DFT results

We ran r2SCAN+rVV10 on Hg₇In₃₂MoSe₂₄(101̄) surface (P1) and found that its E_surf is 0.42 J/m^2.
We ran r2SCAN meta-GGA on Hg3O(AsO4) (P21/c) and found that its bulk modulus is 44 GPa.
We ran r2SCAN meta-GGA on Tm2TiO5 (Pnma) and found that its ΔH_f is -3.81 eV/atom.
When Na₄SiO₄ (P1̄) is calculated with r2SCAN meta-GGA, the density is 2.69 g/cm^3, the decomposition energy ΔE_d (compound minus competing phases) is -71 meV atom⁻¹ and the cohesive energy per atom is 4.54 eV/atom. As measured, Na4SiO4 (P-1) has a density of 2.5 g/cm³.
When La2Mn2O3Se2 (I4/mmm) is calculated with r2SCAN meta-GGA, the shear elastic modulus is 45 GPa and the Young's modulus is 114 GPa.
When Zr₂Ga₃(331) surface (Fdd2) is calculated with r2SCAN+rVV10, the E_surf is 1.95 J/m^2.
We ran r2SCAN+rVV10 on clerite (MnSb₂S₄) and found that its shear elastic modulus is 23 GPa and its Young's modulus is 56 GPa.
When perovskite HoGaO₃ is calculated with r2SCAN+U, the average volume per atom is 10.8 A^3/atom.
When ScPdGa (Pnma) is calculated with DFT (PBEsol), the shear elastic modulus is 35 GPa and the Young's modulus is 94 GPa.
When cubic Laves phase CaPt₂ is calculated with r2SCAN meta-GGA, the total magnetic moment per atom is 0.00 μ_B/atom.
When a neutral vacancy on the selenium sublattice in RbHgSbSe₃ (P2₁/c) is calculated with r2SCAN+rVV10, the change in net magnetic moment per vacancy is 0.00 μ_B.
When wurtz-stannite Ag₂CdGeS₄ is calculated with r2SCAN+rVV10, with faces that a learned potential relaxed and DFT didn't, the energy of formation of a 5 nm nanocrystal based on surface slabs optimised with an ML potential instead of DFT is -0.341 eV/atom.